Simulation summary

r2SCAN+rVV10 predicts that the etch step *TaF4 + *F → TaF5(g) (the Ta is an adatom, and takes F from the terrace) on (110) surface of tantalum carrying 0.8 F per nm² on the terrace (1.23 nm² surface cell) (remark: not checked against measurements) has a reaction energy with the product kept adsorbed in its lowest-energy geometry found of 1.15 eV.